DFT results

Q: What does r2SCAN meta-GGA give for Rb4TeO5 (I4)?
A: The volume is 20.4 A^3/atom.

Q: What does an optimally tuned hybrid (PBE-based, with a spin-orbit correction) give for NaBeSb (P6$_{3}$/mmc, No. 194)?
A: The calculated optimally tuned hybrid-functional separation between the lowest direct gap and the fundamental gap is 0.75 eV.